Formula & Space group & System & Method & Result \\
\hline
YBCO (YBa2Cu3O7) & - & +0.5% biaxial strain in the (001) plane & DFT (r2SCAN) & longest O–neighbour distance in the first coordination sphere 1.965 Å; lattice strain perpendicular to the (001) planes -0.395 % \\
RuWO$_5$ & Amm2 & under biaxial strain of +0.75% in the (100) plane & DFT-PBEsol & longest O–neighbour distance in the first coordination sphere 2.102 Å; lattice strain perpendicular to the (100) planes -0.082 % \\